Crystal & Space group & Case & Functional & Result \\
\hline
C40 MoSi$_{2}$ & - & B-on-Si substitution, at the allowed chemical potentials that minimize its formation energy & r2SCAN with HSE06 band edges & E$_{form}$ (E$_{F}$ at midgap) 1.03 eV \\
(011) monoclinic K$_{4}$P$_{2}$S$_{6}$·4H$_{2}$O surface & P2$_{1}$/c & top layer H, then O, from the bulk band edges & r²SCAN & ionization energy 4.46 eV \\